{"compound": "a-SiO₂ with a surface OH coverage of 4.1 per nm²", "system": "reaction O-H* + MoO2Cl2 → O-MoO2Cl* + HCl at a full inhibitor layer of butyl(dimethylamino)dimethylsilane (bound by SiMe2(nBu)(NMe2) + H* → SiC6H15* + C2H7N; 2.1 per nm²), surface cell area 1.45 nm², p = 10 Pa", "method": "transition-state theory on r²SCAN+rVV10", "remark": "not checked against measurements; one patch of a glass that a learned potential made; the slab has a lower form; with estimated vibrations", "Arrhenius activation energy of the surface reaction starting from the adsorbed state at 400 °C [eV]": 0.85, "log10(A / s⁻¹) for the reaction from the adsorbed state at 400 °C": 12.3, "lg(k/s⁻¹) for the reaction starting from the adsorbed state, 400 °C": 5.9, "log10 of the backward rate constant (s⁻¹) at 400 °C": 10.4, "log10 of the reactive uptake coefficient at 400 °C": -7.6}
{"compound": "a-Si₃N₄ with 4.3 NH₂/nm² and 4.3 NH/nm²", "system": "reaction Ru(tmm)(CO)3 → Ru(tmm)(CO)2* + CO (Ru(tmm)(CO)3 = tricarbonyl(trimethylenemethane)ruthenium) at a full inhibitor layer of butylamine (bound by BuNH2 → C4H11N*; 1.7 per nm²), less one molecule per cell,, surface cell area 1.16 nm², p = 10 Pa", "method": "transition-state theory on rev-vdW-DF2//r²SCAN+rVV10", "remark": "not checked against measurements; a lower path may exist; an unconfirmed saddle; its edge-sharing tetrahedra may be unusually reactive; one patch of a glass that a learned potential made; other bonds change too; the slab has a lower form; the top may be a constrained point on the way into the layer; with estimated vibrations", "Arrhenius activation energy of the surface reaction starting from the adsorbed state at 250 °C [eV]": 1.56, "lg(k/s⁻¹) for the reaction starting from the adsorbed state, 250 °C": -1.7, "log10 of the backward rate constant (s⁻¹) at 250 °C": 5.6, "log10 of the reactive uptake coefficient at 250 °C": -14.3}
{"compound": "clean W(110) surface", "system": "reaction Hf(NEtMe)4 → C12H31HfN4* + H* (by C-H scission; Hf(NEtMe)4 = tetrakis(ethylmethylamido)hafnium) at a full inhibitor layer of 3-hexyne (bound by hexyne → C6H9* + ½ H2; 3.4 per nm²), less one molecule per cell,, surface cell area 1.48 nm², p = 10 Pa", "method": "transition-state theory on rev-vdW-DF2//r²SCAN+rVV10", "remark": "not checked against measurements; with estimated vibrations", "Arrhenius activation energy of the surface reaction starting from the adsorbed state at 250 °C [eV]": 0.60, "lg(k/s⁻¹) for the reaction starting from the adsorbed state, 250 °C": 3.7, "log10 of the backward rate constant (s⁻¹) at 250 °C": 1.3, "log10 of the reactive uptake coefficient at 250 °C": -9.7}
{"compound": "clean Ru(0001) surface", "system": "reaction NMe3 → C3H8N* + H* (by C-H scission; NMe3 = trimethylamine), surface cell area 1.01 nm², p = 10 Pa", "method": "transition-state theory on r²SCAN+rVV10", "remark": "this method missed its lab check on sticking probabilities", "Arrhenius activation energy of the surface reaction starting from the adsorbed state at 250 °C [eV]": 0.54, "log10(A / s⁻¹) for the reaction from the adsorbed state at 250 °C": 12.8, "lg(k/s⁻¹) for the reaction starting from the adsorbed state, 250 °C": 7.6, "log10 of the backward rate constant (s⁻¹) at 250 °C": 2.8, "log10 of the reactive uptake coefficient at 250 °C": 0.0}
{"compound": "a-Al₂O₃ with a surface OH coverage of 7.2 per nm²", "system": "reaction O-H* + GaCl3 → O-GaCl2* + HCl at a full inhibitor layer of (dimethylamino)trimethylsilane (bound by SiMe3(NMe2) + H* → SiC3H9* + C2H7N; 2.7 per nm²), less one molecule per cell,, surface cell area 1.11 nm², p = 10 Pa", "method": "transition-state theory on optB88-vdW//r²SCAN+rVV10", "remark": "not checked against measurements; from a constrained structure, not a true saddle; one patch of a glass that a learned potential made; the slab has a lower form; the true top may be higher; with estimated vibrations", "Arrhenius activation energy of the surface reaction starting from the adsorbed state at 250 °C [eV]": 1.25, "lg(k/s⁻¹) for the reaction starting from the adsorbed state, 250 °C": 1.0, "log10 of the reactive uptake coefficient at 250 °C": 0.0}
{"compound": "clean Cu(111) surface", "system": "reaction HfCl4 → HfCl3* + Cl* at a full inhibitor layer of butyl(dimethylamino)dimethylsilane (bound by SiMe2(nBu)(NMe2) → SiC8H20N* + ½ H2; 1.3 per nm²), surface cell area 1.48 nm², p = 10 Pa", "method": "transition-state theory on r²SCAN+rVV10", "remark": "not checked against measurements; from a constrained structure, not a true saddle; the top may be a constrained point on the way into the layer; with estimated vibrations", "Arrhenius activation energy of the surface reaction starting from the adsorbed state at 250 °C [eV]": 0.03, "log10(A / s⁻¹) for the reaction from the adsorbed state at 250 °C": 12.1, "lg(k/s⁻¹) for the reaction starting from the adsorbed state, 250 °C": 11.7, "log10 of the backward rate constant (s⁻¹) at 250 °C": 7.3, "log10 of the gross forward rate per site in s⁻¹ at 250 °C, not corrected for the reverse reaction": 3.6}
{"compound": "amorphous HfO2 with 6.7 OH per nm²", "system": "reaction OH* + FC6H4NH2 → C6H5FN* + H2O, 1.19 nm² cell, gas at 10 Pa", "method": "transition-state theory on rev-vdW-DF2//r²SCAN+rVV10", "remark": "this method missed its lab check on sticking probabilities; a lower path may exist; one patch of a glass that a learned potential made", "Arrhenius activation energy of the surface reaction starting from the adsorbed state at 250 °C [eV]": 0.88, "lg(k/s⁻¹) for the reaction starting from the adsorbed state, 250 °C": 4.6, "log10 of the reactive uptake coefficient at 250 °C": -7.3}
{"compound": "bare TiN(100)", "system": "reaction MoF6 → MoF5* + F* at a full inhibitor layer of aniline (bound by aniline → C6H6N* + ½ H2; 4.5 per nm²), 1.78 nm² cell, gas at 10 Pa", "method": "transition-state theory on r²SCAN+rVV10", "remark": "not checked against measurements; from a constrained structure, not a true saddle; the adsorbed precursor is ionized, so this holds only at about one per cell; the rate leaves out the wait in a deeper state, so may be far too fast; the top may be a constrained point on the way into the layer; with estimated vibrations", "Arrhenius activation energy of the surface reaction starting from the adsorbed state at 400 °C [eV]": 1.49, "log10(A / s⁻¹) for the reaction from the adsorbed state at 400 °C": 12.2, "lg(k/s⁻¹) for the reaction starting from the adsorbed state, 400 °C": 1.0}
{"compound": "amorphous Si2N2O with 1.7 NH2, 3.4 OH and 3.4 NH per nm²", "system": "reaction O-H* + HfCp(NMe2)3 → O-Hf(C5H5)(NMe2)2* + HNMe2 (HfCp(NMe2)3 = (cyclopentadienyl)tris(dimethylamido)hafnium), 1.18 nm² cell, gas at 10 Pa", "method": "transition-state theory on ωB97M-V//r²SCAN+rVV10", "remark": "r2SCAN+rVV10 missed its lab check on sticking probabilities; its edge-sharing tetrahedra may be unusually reactive; one patch of a glass that a learned potential made; the slab has a lower form", "Arrhenius activation energy of the surface reaction starting from the adsorbed state at 250 °C [eV]": 0.09, "lg(k/s⁻¹) for the reaction starting from the adsorbed state, 250 °C": 11.7, "log10 of the backward rate constant (s⁻¹) at 250 °C": 4.8, "log10 of the reactive uptake coefficient at 250 °C": 0.0}